Q: What does r2SCAN give for tetragonal Pt2CdCu [No. 99]?
A: The resistivity times mean free path, ρλ (in the basal plane) is 7.669 10⁻¹⁶ Ω m² and the resistivity times mean free path, ρλ (along c) is 12.21 10⁻¹⁶ Ω m².

Q: What does r2SCAN give for LaPtPdIn [R3m]?
A: The resistivity times mean free path, ρλ (in the basal plane) is 10.72 10⁻¹⁶ Ω m² and the resistivity times mean free path, ρλ (along c) is 22.81 10⁻¹⁶ Ω m².

Task: estimate the r2SCAN result for ScAu2Zn [P4/mmm].
Answer: resistivity times mean free path, ρλ (in the basal plane) 10.78 10⁻¹⁶ Ω m² and resistivity times mean free path, ρλ (along c) 10.40 10⁻¹⁶ Ω m²

Q: What does PBEsol give for hexagonal MoIr [No. 187]?
A: The resistivity times mean free path, ρλ (in the basal plane) is 5.956 10⁻¹⁶ Ω m² and the resistivity times mean free path, ρλ (along c) is 5.649 10⁻¹⁶ Ω m².